Task: estimate the r2SCAN result for an O atom (bonded to 2 In and 1 Ga; 3.94 Å from the defect) at interstitial H (charge +1; as a hydroxyl; nearest metals In at 2.6 Å, In at 2.6 Å, Ga at 2.8 Å, Zn at 3.4 Å and In at 3.5 Å) in InGaZnO<sub>4</sub> in a low-density amorphous state at 4.75 g/cm³ (remark: such values missed their lab check; a learned potential made the glass).
Answer: electric quadrupole coupling constant C_Q of the O-17 nucleus 5.03 MHz and η<sub>Q</sub> 0.37

Task: estimate the HSE06 on r²SCAN geometries result for an O atom (bonded to 2 In, 1 Ga and 1 Zn; 2.89 Å from the defect) at interstitial H (charge +1; as a hydroxyl; nearest metals Zn at 2.5 Å, Zn at 2.6 Å, Ga at 2.7 Å, In at 2.7 Å and In at 2.9 Å) in amorphous In-Ga-Zn-O (In:Ga:Zn = 2:2:1) (remark: such values missed their lab check; a learned potential made the glass).
Answer: electric quadrupole coupling constant C_Q of the O-17 nucleus -2.22 MHz

Task: estimate the r2SCAN result for an O atom (bonded to 4 In; 3.20 Å from the defect) at an O vacancy (charge 0; the missing O was bonded to 3 In and 1 Ga; nearest metals In at 1.9 Å, In at 2.2 Å, In at 2.5 Å, Ga at 3.1 Å and Ga at 3.5 Å) in amorphous In-Ga oxide (In:Ga = 3:1) (remark: such values missed their lab check; a learned potential made the glass; it may ionize in a larger cell; includes a lasting rearrangement of the glass).
Answer: electric quadrupole coupling constant C_Q of the O-17 nucleus -2.81 MHz and η<sub>Q</sub> 0.27

Task: estimate the r2SCAN result for an O atom (bonded to 1 In and 2 Ga; 3.94 Å from the defect) at an O vacancy holding two H (charge +2; as one H on metal and a hydroxyl; the missing O was bonded to 1 Ga and 3 Zn; nearest metals Zn at 1.8 Å, Zn at 1.9 Å, Zn at 2.1 Å, Ga at 2.4 Å and In at 3.4 Å) in amorphous In-Ga-Zn-O (In:Ga:Zn = 1:2:1) (remark: such values missed their lab check; a learned potential made the glass).
Answer: electric quadrupole coupling constant C_Q of the O-17 nucleus 6.41 MHz and η<sub>Q</sub> 0.31